DFT results

Ta(NtBu)(NEt2)3 adsorbed on fluorinated monoclinic HfO2(-111), with 18.3 F per nm², molecularly adsorbed at 0.57 per nm² by ωB97M-V//r2SCAN+rVV10 (remark: not checked against measurements; the surface is metastable, as it has a lower form; a bond of the surface opens) → adsorption energy (negative if bound) -1.72 eV
GaMe3 adsorbed on α-cristobalite SiO2(101) with 2.4 OSiMe3 and 2.4 OH per nm², molecularly adsorbed at 0.61 per nm² by r2SCAN+rVV10 (remark: not checked against measurements; distant slab atoms move, so it may depend on the cell's size; one of several forms of this termination) → adsorption energy (negative if bound) -0.68 eV
SiMe3Cl adsorbed on Si(100)-(2×1), with one F on each dimer atom, coverage 0.85 per nm², intact by HSE06-D3//r2SCAN+rVV10 (remark: not checked against measurements) → adsorption energy (negative if bound) -0.54 eV
dichloro(tetramethylethylenediamine)cobalt adsorbed on hydroxylated α-Al2O3(0001), with 15.3 bridging OH per nm², molecularly adsorbed at 0.73 per nm² by HSE06-D3//r2SCAN+rVV10 (remark: not checked against measurements) → adsorption energy (negative if bound) -1.25 eV
Ru(EtCp)2 adsorbed on Si0.5Ge0.5(100)-(2×1), with one Cl on each dimer atom, molecularly adsorbed at 0.82 per nm² by HSE06-D3//r2SCAN+rVV10 (remark: not checked against measurements; the gap nearly closes, so it's sensitive to the cell and method; one random arrangement of the alloy) → adsorption energy (negative if bound) -0.72 eV